First-principles data

Task: estimate the transition-state theory on RPBE//r2SCAN+rVV10 result for the reaction InMe2* → InMe* + Me* (further dissociation; following InMe3 → InMe2* + Me*; the grafted In is bonded to two O of the surface) on bare HfO2(-111) in the monoclinic phase (1.31 nm² supercell) (remark: not checked against measurements).
Answer: base-10 logarithm of the rate constant in s⁻¹ for crossing the activation barrier at 100 °C -6.4, base-10 logarithm of the rate constant in s⁻¹ for crossing the activation barrier at 200 °C -2.6, base-10 logarithm of the rate constant in s⁻¹ for crossing the activation barrier at 300 °C -0.1 and base-10 logarithm of the rate constant in s⁻¹ for crossing the activation barrier at 400 °C 1.7